When an In atom (neighbours O at 2.07, 2.15, 2.15, 2.20, 2.23 and 2.31 Å; nearest metal Ga at 2.99 Å; 4.33 Å from the defect) at interstitial H (charge 0; as H on metal; nearest metals Zn at 1.7 Å, Zn at 1.9 Å, In at 2.7 Å, Ga at 2.9 Å and Ga at 3.1 Å) in amorphous InGaZnO4 (cooled at 270 K/ps) is calculated with r2SCAN (remark: a learned potential made the glass; the structure isn't a minimum in HSE06; this form is never the stable one in HSE06), the atomic s spin population ρs in the PAW sphere is -0.001 electrons, the atomic p spin population (PAW sphere) is 0.000 electrons and the d spin density integrated over the atom's PAW sphere is 0.001 electrons.